Within r2SCAN on r2SCAN+rVV10 geometries, an N atom (bonded to 2 C and Hf; one of 2 alike) of intact adsorbed Hf(NMe2)4 on HfO₂(001) (monoclinic, hydroxylated, bridging OH at 7.6 nm⁻²) (surface coverage 0.95 nm⁻²) (remark: at best metastable, as a reacted form is lower) is found to have a ground-state q_Bader(N) of -1.30 e, a final-state partial charge on N from Bader analysis, including the charge of the core hole of -1.20 e, an extra electrons in the adsorbate's Bader volumes with the core hole relative to the ground state (overestimate of charge transfer) of 0.16 and a spread of initial-state N 1s binding-energy shifts over like sites (maximum minus minimum) of 0.09 eV. Within r2SCAN on r2SCAN+rVV10 geometries, an N atom (bonded to 2 C and Si, and to La of the surface; one of 2 alike) of intact adsorbed SiMe2(NMe2)2 on clean (0001) surface of hexagonal La₂O₃ (surface coverage 0.83 nm⁻²) is found to have a ground-state q_Bader(N) of -1.38 e.